gas-phase reaction Ge(OiPr)4 + HF → GeF(OiPr)3 + iPrOH / transition-state theory on ωB97M(2)//PBE0-D3(BJ) (remark: not checked against measurements; the barrier from the reactants' complex may be much higher) / log10 of the rate per molecule in s⁻¹ at a co-reactant partial pressure of 100 Pa and 200 °C: -0.3 / log10 of the rate per molecule in s⁻¹ at a co-reactant partial pressure of 100 Pa and 300 °C: 0.3 / log10 of the rate per molecule in s⁻¹ at a co-reactant partial pressure of 100 Pa and 400 °C: 0.7
gas-phase reaction VI4 + H2O → VI3(OH) + HI / transition-state theory on ωB97M(2)//PBE0-D3(BJ) (remark: not checked against measurements; the barrier from the reactants' complex may be much higher) / log10 of the rate per molecule in s⁻¹ at a co-reactant partial pressure of 100 Pa and 200 °C: -4.6 / log10 of the rate per molecule in s⁻¹ at a co-reactant partial pressure of 100 Pa and 300 °C: -3.2 / log10 of the rate per molecule in s⁻¹ at a co-reactant partial pressure of 100 Pa and 400 °C: -2.2
gas-phase reaction Ge(hfac)2 + H2O → Ge(OH)(hfac) + Hhfac, hfac: hexafluoroacetylacetonato / transition-state theory on PBE0-D3(BJ) (remark: not checked against measurements; the saddle lies below the separated products; the reactants first form a complex; the barrier from the reactants' complex may be much higher) / log10 of the rate per molecule in s⁻¹ at a co-reactant partial pressure of 100 Pa and 200 °C: 3.1 / log10 of the rate per molecule in s⁻¹ at a co-reactant partial pressure of 100 Pa and 300 °C: 2.9 / log10 of the rate per molecule in s⁻¹ at a co-reactant partial pressure of 100 Pa and 400 °C: 2.8
the gas-phase reaction Sn(OMe)4 + HF → SnF(OMe)3 + MeOH / transition-state theory on ωB97M(2)//PBE0-D3(BJ) (remark: not checked against measurements; the saddle lies below the separated products; the reactants first form a complex; the barrier from the reactants' complex may be much higher) / log10 of the rate per molecule in s⁻¹ at a co-reactant partial pressure of 100 Pa and 200 °C: 6.1 / log10 of the rate per molecule in s⁻¹ at a co-reactant partial pressure of 100 Pa and 300 °C: 5.5 / log10 of the rate per molecule in s⁻¹ at a co-reactant partial pressure of 100 Pa and 400 °C: 5.1
the gas-phase reaction Ru(EtCp)(dmpd) + HF → Ru(EtCp)F + Hdmpd, dmpd: 2,4-dimethylpentadienyl / transition-state theory on r2SCAN-D4//PBE0-D3(BJ) (remark: not checked against measurements; the saddle lies below the separated products; the barrier from the reactants' complex may be much higher) / log10 of the rate per molecule in s⁻¹ at a co-reactant partial pressure of 100 Pa and 200 °C: -6.0 / log10 of the rate per molecule in s⁻¹ at a co-reactant partial pressure of 100 Pa and 300 °C: -3.1 / log10 of the rate per molecule in s⁻¹ at a co-reactant partial pressure of 100 Pa and 400 °C: -1.0
gas-phase reaction IrCp(chd) + NH3 → Ir(NH2)(chd) + CpH, chd: 1,3-cyclohexadiene / transition-state theory on PBE0-D3(BJ) (remark: not checked against measurements; the saddle lies below the separated products; the barrier from the reactants' complex may be much higher) / log10 of the rate per molecule in s⁻¹ at a co-reactant partial pressure of 100 Pa and 200 °C: -14.3 / log10 of the rate per molecule in s⁻¹ at a co-reactant partial pressure of 100 Pa and 300 °C: -11.4 / log10 of the rate per molecule in s⁻¹ at a co-reactant partial pressure of 100 Pa and 400 °C: -9.4
gas-phase reaction MgCp2 + NH3 → MgCp(NH2) + CpH / transition-state theory on ωB97M(2)//PBE0-D3(BJ) (remark: not checked against measurements; the saddle lies below the separated products; the barrier from the reactants' complex may be much higher) / log10 of the rate per molecule in s⁻¹ at a co-reactant partial pressure of 100 Pa and 200 °C: -5.9 / log10 of the rate per molecule in s⁻¹ at a co-reactant partial pressure of 100 Pa and 300 °C: -4.2 / log10 of the rate per molecule in s⁻¹ at a co-reactant partial pressure of 100 Pa and 400 °C: -3.1
gas-phase reaction HfMe4 + H2O → HfMe3(OH) + CH4 / transition-state theory on PBE0-D3(BJ) (remark: not checked against measurements; a structure keeps a stray imaginary mode; the reactants first form a complex; the barrier from the reactants' complex may be much higher) / log10 of the rate per molecule in s⁻¹ at a co-reactant partial pressure of 100 Pa and 200 °C: 3.8 / log10 of the rate per molecule in s⁻¹ at a co-reactant partial pressure of 100 Pa and 300 °C: 3.7 / log10 of the rate per molecule in s⁻¹ at a co-reactant partial pressure of 100 Pa and 400 °C: 3.7
gas-phase reaction WO2Br2 + SiH4 → WO2HBr + SiH3Br / transition-state theory on ωB97M(2)//PBE0-D3(BJ) (remark: not checked against measurements) / log10 of the rate per molecule in s⁻¹ at a co-reactant partial pressure of 100 Pa and 200 °C: -9.3 / log10 of the rate per molecule in s⁻¹ at a co-reactant partial pressure of 100 Pa and 300 °C: -7.2 / log10 of the rate per molecule in s⁻¹ at a co-reactant partial pressure of 100 Pa and 400 °C: -5.7
gas-phase reaction AlHMe2 + H2O → AlMe2(OH) + H2 / transition-state theory on r2SCAN-D4//PBE0-D3(BJ) (remark: not checked against measurements; the reactants first form a complex; the barrier from the reactants' complex may be much higher) / log10 of the rate per molecule in s⁻¹ at a co-reactant partial pressure of 100 Pa and 300 °C: 6.6 / log10 of the rate per molecule in s⁻¹ at a co-reactant partial pressure of 100 Pa and 400 °C: 6.0
gas-phase reaction Nb(NMe2)5 + H2 → NbH(NMe2)4 + HNMe2 / transition-state theory on PBE0-D3(BJ) (remark: not checked against measurements) / log10 of the rate per molecule in s⁻¹ at a co-reactant partial pressure of 100 Pa and 200 °C: -5.2 / log10 of the rate per molecule in s⁻¹ at a co-reactant partial pressure of 100 Pa and 300 °C: -3.7 / log10 of the rate per molecule in s⁻¹ at a co-reactant partial pressure of 100 Pa and 400 °C: -2.6
gas-phase reaction TaCl5 + SiH4 → TaHCl4 + SiH3Cl / transition-state theory on PBE0-D3(BJ) (remark: not checked against measurements) / log10 of the rate per molecule in s⁻¹ at a co-reactant partial pressure of 100 Pa and 200 °C: -4.5 / log10 of the rate per molecule in s⁻¹ at a co-reactant partial pressure of 100 Pa and 300 °C: -3.1 / log10 of the rate per molecule in s⁻¹ at a co-reactant partial pressure of 100 Pa and 400 °C: -2.2
gas-phase reaction SiMe4 + NH3 → SiMe3(NH2) + CH4 / transition-state theory on CCSD(T)//PBE0-D3(BJ) (remark: not checked against measurements; the barrier from the reactants' complex may be much higher) / log10 of the rate per molecule in s⁻¹ at a co-reactant partial pressure of 100 Pa and 200 °C: -21.2 / log10 of the rate per molecule in s⁻¹ at a co-reactant partial pressure of 100 Pa and 300 °C: -16.8 / log10 of the rate per molecule in s⁻¹ at a co-reactant partial pressure of 100 Pa and 400 °C: -13.8
gas-phase reaction Si(nPr)Cl3 + HF → Si(nPr)FCl2 + HCl / transition-state theory on PBE0-D3(BJ) (remark: not checked against measurements; the barrier from the reactants' complex may be much higher) / log10 of the rate per molecule in s⁻¹ at a co-reactant partial pressure of 100 Pa and 200 °C: -10.0 / log10 of the rate per molecule in s⁻¹ at a co-reactant partial pressure of 100 Pa and 300 °C: -7.8 / log10 of the rate per molecule in s⁻¹ at a co-reactant partial pressure of 100 Pa and 400 °C: -6.2
the gas-phase reaction Ba(dmap)2 + H2O → Ba(OH)(dmap) + Hdmap, dmap: 1-dimethylamino-2-propoxo / transition-state theory on PBE0-D3(BJ) (remark: not checked against measurements; the saddle lies below the separated products; the reactants first form a complex; the barrier from the reactants' complex may be much higher; at the collision or kT/h limit) / log10 of the rate per molecule in s⁻¹ at a co-reactant partial pressure of 100 Pa and 400 °C: 6.9
gas-phase reaction WCl6 + H2 → WHCl5 + HCl / transition-state theory on r2SCAN-D4//PBE0-D3(BJ) (remark: not checked against measurements) / log10 of the rate per molecule in s⁻¹ at a co-reactant partial pressure of 100 Pa and 200 °C: -10.4 / log10 of the rate per molecule in s⁻¹ at a co-reactant partial pressure of 100 Pa and 300 °C: -7.8 / log10 of the rate per molecule in s⁻¹ at a co-reactant partial pressure of 100 Pa and 400 °C: -5.9